Calculated properties

| Crystal | Space group | System | Method | Remark | ⁹¹Zr isotropic hyperfine coupling constant [MHz] |
|---|---|---|---|---|---|
| monoclinic ZrO2 | P21/c, No. 14 | Sc_Zr–Y_Zr, charge -1, spin 1/2, about C1 symmetry, nucleus: Zr with 7 O at 2.06 to 2.29 Å, 4.88 Å from the atom with the most spin | DD-PBE0 on HSE06 geometries | this charge is never the stable one; the isotropic part is numerically unsure by about 3 MHz; the isotropic part lacks core polarization | -0.93 |